Calculated properties

compound	symmetry	theory	result
NaMg2RuH7	P63/mmc	r2SCAN meta-GGA	electrons per atom (filled shells, Ru 4d) 7.8; band centre from the valence band top (filled shells, Ru 4d) -1.21 eV; electrons per atom (filled shells, H 1s) 1.4; band centre from the valence band top (filled shells, H 1s) -2.86 eV
Ti3SnCN	P-3m1	r2SCAN meta-GGA	electrons per atom (filled shells, Ti 3d) 2.8; band centre from the Fermi level (filled shells, Ti 3d) -3.01 eV; electrons per atom (filled shells, Sn 5s) 1.4; band centre from the Fermi level (filled shells, Sn 5s) -8.04 eV; electrons per atom (filled shells, Sn 5p) 2.9; band centre from the Fermi level (filled shells, Sn 5p) -3.94 eV